DFT results

With GGA-PBEsol, we obtain for neutral Co on the Ir site in CoIrSc<sub>2</sub> in Fm-3m (32-atom supercell, referenced to the pure elements) a defect formation energy of 1.4 eV.
With r²SCAN, we obtain for a neutral Si monovacancy (next to 2 Ni and 1 Si) in NiSr<sub>2</sub>Si<sub>3</sub> in Pmm2 (24-atom supercell, referenced to the pure elements) a defect formation energy of 2.4 eV.
Calculations on a neutral Pd monovacancy in NiPd<sub>2</sub>Te<sub>6</sub> in P-31m (27-atom supercell, referenced to the pure elements) with TM (remark: doubtful: it includes the strain energy of another functional's geometry) yield a defect formation energy of 1.6 eV.
Calculations on neutral Zr on the Sc site (5-fold site) in ZrSc<sub>3</sub>Sb<sub>2</sub> in P-4m2 (24-atom supercell, referenced to the pure elements) with MACE-MPA-0 (machine-learned potential) yield a defect formation energy of 0.4 eV.
With GGA-PBEsol, we obtain for a neutral Hf monovacancy (site 2 of 2) in Cr<sub>2</sub>NbHf<sub>2</sub>C<sub>5</sub> in R3m (40-atom supercell, referenced to the pure elements) a defect formation energy of 7.9 eV.
Calculations on a neutral Al monovacancy (site 3 of 5) in Al<sub>7</sub>CuNiPt<sub>3</sub> in Amm2 (24-atom supercell, referenced to the pure elements) with PET-OMat-S (machine-learned potential) yield a defect formation energy of 2.9 eV.
Calculations on a neutral Zr self-interstitial in Zn<sub>3</sub>Zr<sub>2</sub> in P4/mbm (supercell of 30 atoms, under zirconium-rich conditions) with r²SCAN yield a defect formation energy of 1.4 eV.
With MACE-MPA-0 (machine-learned potential), we obtain for a neutral Ga vacancy (next to 2 Ga, 2 Hf and 5 Zr) in HfZrGa2 in C2 (32-atom cell, from the pure elements) a defect formation energy of 2.6 eV.
With HSE, we obtain for a neutral Te monovacancy (site 6 of 8) in ordered Cd<sub>0.375</sub>Hg<sub>0.5</sub>Zn<sub>0.125</sub>Te in Pm (32-atom supercell, referenced to the pure elements) (remark: doubtful: it includes the strain energy of another functional's geometry) a defect formation energy of 2.0 eV.
Calculations on a neutral Mg monovacancy in Fe<sub>4</sub>MoMg in F-43m (24-atom supercell, referenced to the pure elements) with SevenNet-l3i5 (machine-learned potential) yield a defect formation energy of 1.9 eV.
With r2SCAN+SOC, we obtain for a neutral Si monovacancy in beta-ThSi<sub>2</sub> (supercell of 24 atoms, under silicon-rich conditions) (remark: doubtful: it includes the strain energy of another functional's geometry) a defect formation energy of 0.2 eV.
Calculations on a neutral Fr self-interstitial in ZnFr<sub>2</sub>Se<sub>2</sub> in Ibam (30-atom supercell, referenced to the pure elements) with r²SCAN yield a defect formation energy of 2.0 eV.
Calculations on the neutral O interstitial in Pd<sub>5</sub>RuNb<sub>2</sub> in Pbam (32-atom supercell, referenced to the pure elements) with r2SCAN+D3(BJ)-ATM yield a defect formation energy of -0.8 eV.
Calculations on neutral Se on the S site (site 2 of 3) in SnPb<sub>7</sub>S<sub>4</sub>Se<sub>4</sub> in P2/m (32-atom supercell, referenced to the pure elements) with PET-MAD-S 1.6 (machine-learned potential) yield a defect formation energy of 0.0 eV.
With GGA-PBEsol, we obtain for a neutral Mg-on-Cu antisite in Mg4Au3Cu in R-3m (32-atom cell, from the pure elements) a defect formation energy of -0.1 eV.
With GGA-PBEsol, we obtain for a neutral Ge monovacancy in Ni<sub>2</sub>ZrLaGe<sub>2</sub> in P-3m1 (24-atom supercell, referenced to the pure elements) a defect formation energy of 3.2 eV.
Calculations on neutral C on the N site in a sheet of CuNiC<sub>4</sub>N<sub>4</sub> (20-atom supercell, referenced to the pure elements) with r²SCAN (remark: doubtful: it includes the strain energy of another functional's geometry) yield a defect formation energy of 4.0 eV.
With PBEsol+D3(BJ), we obtain for a neutral K monovacancy in AlHg<sub>2</sub>KS<sub>4</sub> in I222 (32-atom supercell, referenced to the pure elements) (remark: doubtful: it includes the strain energy of another functional's geometry) a defect formation energy of 5.1 eV.
Calculations on a neutral Ge monovacancy (site 1 of 2) in ordered Sn<sub>0.5</sub>Ge<sub>0.2</sub>Si<sub>0.3</sub> in Imm2 (30-atom supercell, referenced to the pure elements) with GGA-PBEsol yield a defect formation energy of 0.4 eV.
Calculations on a neutral Si monovacancy (site 3 of 3) in ordered Si<sub>0.5</sub>Ge<sub>0.125</sub>Sn<sub>0.375</sub> in Pmm2 (32-atom supercell, referenced to the pure elements) with GGA-PBEsol yield a defect formation energy of 1.5 eV.
With GGA-PBEsol, we obtain for the neutral C interstitial in Y<sub>8</sub>GeSe<sub>3</sub>S<sub>3</sub> in R-3m (30-atom supercell, referenced to the pure elements) a defect formation energy of -0.9 eV.
Calculations on neutral Co on the Ni site in NiCo in P-3m1 (supercell of 36 atoms, under nickel-rich conditions) with GGA-PBEsol yield a defect formation energy of 0.0 eV.
Calculations on neutral Co on the Ta site in Al<sub>4</sub>Co<sub>2</sub>TaTi in Pmm2 (32-atom supercell, referenced to the pure elements) with MACE-MPA-0 (machine-learned potential) yield a defect formation energy of -0.4 eV.
Calculations on the neutral N interstitial in PtTi<sub>2</sub> in I4/mmm (27-atom supercell, referenced to the pure elements) with MACE-MPA-0 (machine-learned potential) yield a defect formation energy of -1.9 eV.
With GGA-PBEsol, we obtain for a neutral Pd monovacancy in PdYAs in P31m (27-atom supercell, referenced to the pure elements) a defect formation energy of 1.3 eV.
With GGA-PBEsol, we obtain for a neutral Si monovacancy in Ni<sub>4</sub>Ti<sub>3</sub>Ge<sub>2</sub>Si<sub>2</sub> in C2/m (33-atom supercell, referenced to the pure elements) a defect formation energy of 3.4 eV.
With r²SCAN, we obtain for a neutral Ge vacancy in PdGeS in Pca21 (24-atom cell, from the pure elements) a defect formation energy of 3.1 eV.
Calculations on neutral Hf on the Rh site (site 2 of 3) in Rh<sub>4</sub>HfLa<sub>2</sub>Ge<sub>3</sub> in P-4m2 (30-atom supercell, referenced to the pure elements) with optB88-vdW (remark: doubtful: it includes the strain energy of another functional's geometry) yield a defect formation energy of 1.5 eV.
Calculations on a neutral Ag monovacancy (5-fold site) in Bi<sub>4</sub>Ag<sub>3</sub>YBa<sub>2</sub> in P-4m2 (30-atom supercell, referenced to the pure elements) with r²SCAN yield a defect formation energy of -0.4 eV.
With r2SCAN+D3(BJ), we obtain for a neutral O monovacancy in RuKTeO<sub>6</sub> in P312 (27-atom supercell, referenced to the pure elements) (remark: not the ground state; doubtful: it includes the strain energy of another functional's geometry) a defect formation energy of 2.4 eV.
Calculations on a neutral Ta vacancy in TaNi in P4/mmm (32-atom cell, Ni-rich) with r²SCAN yield a defect formation energy of 1.7 eV.
With SG4, we obtain for a neutral Se monovacancy (site 1 of 3) in NaPSe<sub>3</sub> in P-1 (30-atom supercell, referenced to the pure elements) a defect formation energy of 1.0 eV.